{"formula": "Pa2NiIn4Te2 (001) surface", "sg": "I4/mmm, No. 139", "xc": "PET-MAD, on a structure that it relaxed and DFT didn't", "adsorption energy of OH by a learned potential, which relaxed the structure [eV]": -1.61}
{"formula": "zinc-blende ZnO (110) surface", "xc": "learned potential, on a structure that it relaxed and DFT didn't", "adsorption energy of OH by a learned potential, which relaxed the structure [eV]": 1.75}